Ir [Fm-3m], randomly placed Ag atoms on Ir sites, 12.0 per 100 lattice sites, atoms at rest, averaged over directions; r²SCAN + Kubo-Greenwood on PBEsol geometries; residual resistivity ρ0 38.6 μΩ·cm; residual resistivity per unit defect concentration 3.2 μΩ cm per % of sites
hydrolytic cleavage of the Si–O bond in aqueous Si(OH)2F-OH, microsolvated by 3 additional waters, in pure water, associative channel; LC-ωPBE-D3(BJ)/SMD//B3LYP-D4 (remark: this method missed its lab check; the change with temperature is unreliable); log10 k (Eyring, per bond, k in s⁻¹, 80 °C, pure water) 2.9; log10 k (Eyring, per bond, k in s⁻¹, 160 °C, pure water) 2.9
unmodified silver (111), ordered monolayer of the thiol C7H8S (R-SH → RS* + ½ H2, R = benzyl), 3.47 × 10¹⁴ molecules/cm², 1 per cell; BEEF-vdW on rev-vdW-DF2 geometries (remark: not checked against measurements; without the metal adatoms that real thiolates bind); per-molecule reaction energy ΔEr (from the uncoated surface and gaseous reactant, ΔEr < 0 favorable) -0.50 eV
H monomer on Mo(211); transition-state theory on PBEsol with r²SCAN+rVV10's prefactor (remark: the same calculation in r2SCAN+rVV10 missed its lab check on barriers); k_hop per path along the easiest direction (T = 25 °C) 1.3e+08 s⁻¹; k_hop per path along the easiest direction (T = 100 °C) 1.3e+09 s⁻¹; k_hop per path along the easiest direction (T = 250 °C) 1.9e+10 s⁻¹; k_hop per path along the easiest direction (T = 400 °C) 8.4e+10 s⁻¹